crystal, space group, case, method, volume [Å³/atom]
Ti4Zn, I4/mmm, -1.2% biaxial strain in the (100) plane, HSE06, 16.4
Ag2Cu3Al3, R32, -, LDA, 13.8
AlGa₂N₂P, P3m1, -, HSE06, 13.7
PbSiGe₂, C2/m, -, PBEsol, 25.9